Calculated properties

formula  space group  case  method  remark  ⁵⁹Co NQCC [MHz]
hafnium zirconate (HfZrO4)  Pc  Co atom occupying a Hf lattice site, polar orthorhombic phase, Hf and Zr in alternate (001) planes, charge -2, spin 3/2, about C1 symmetry, nucleus: Co with 6 O at 2.08 to 2.28 Å, part of the defect and with the most spin  PBEsol on HSE06 geometries  not checked against measurements  -72.6